Calculated properties

Calculations on Cu3GaS4 (I-42m, #121) with r²SCAN yield a bulk modulus of 88 GPa. Calculations on Rb2MgIn7 (P-4m2, #115) with r2SCAN+rVV10 yield a volume of 30 Å³ per atom.